Simulation summary

compound & symmetry & case & theory & result \\
\hline
berthierite (FeSb$_2$S$_4$) & - & (1 0 2) facet, top layer Sb, then S & r2SCAN meta-GGA & moment within spheres of topmost atoms (Fe) 3.32 μB \\
Cd$_2$GeSiP$_4$ & I$\bar{4}$ & $\mathrm{V_{P}}$ center & r2SCAN with HSE06 band edges & zero phonon line (electron capture at charge 0) 1.22 eV; relaxation energy (electron capture at charge 0) 0.59 eV; mean phonon energy (electron capture at charge 0) 20 meV; classical barrier to nonradiative capture (electron capture at charge 0) 0.17 eV; emission peak if radiative (electron capture at charge 0) 0.63 eV; emission width at 300 K (electron capture at charge 0) 0.42 eV \\